{"formula": "AlHKSb", "sg": "#160", "case": "+2% biaxial strain in (0001), no Poisson relaxation", "xc": "PBEsol", "remark": "without LO-TO splitting", "maximum zone-center phonon frequency (no LO-TO splitting) [cm-1]": 1542}
{"formula": "MoSe₂TaTe₂", "sg": "#156", "case": "-0.8% equibiaxial strain in (0001)", "xc": "rVV10", "remark": "without LO-TO splitting", "maximum zone-center phonon frequency (no LO-TO splitting) [cm-1]": 294}
{"formula": "Nb₂O₁₂Sc₅", "sg": "#12", "xc": "MACE-MPA-0 (machine-learned potential)", "remark": "without LO-TO splitting", "maximum zone-center phonon frequency (no LO-TO splitting) [cm-1]": 707}
{"formula": "As₂Ga₄NSb", "sg": "#121", "case": "0.5 GPa", "xc": "r2SCAN", "remark": "without LO-TO splitting", "maximum zone-center phonon frequency (no LO-TO splitting) [cm-1]": 529}